First-principles data

Within r2SCAN meta-GGA, the 96 O atoms in amorphous form of InGaZnO₄ (defect-free, quenched sample 6) (remark: not checked against measurements; a learned potential made the glass) is found to have a mean initial-state O 1s binding-energy shift (of the 4 bonded to 2 Ga and 1 Zn, relative to the mean of all) of -0.11 eV, a mean initial-state O 1s binding-energy shift (of the 5 bonded to 2 Ga and 2 Zn, relative to the mean of all) of 0.00 eV, a mean initial-state O 1s binding-energy shift (of the 3 bonded to 1 Ga and 2 Zn, relative to the mean of all) of -0.29 eV, a mean initial-state O 1s binding-energy shift (of the 3 bonded to 1 Ga and 3 Zn, relative to the mean of all) of 0.53 eV, a mean initial-state O 1s binding-energy shift (of the 6 bonded to 2 In and 1 Ga, relative to the mean of all) of -0.30 eV and a mean initial-state O 1s binding-energy shift (of the 5 bonded to 2 In and 2 Ga, relative to the mean of all) of -0.01 eV.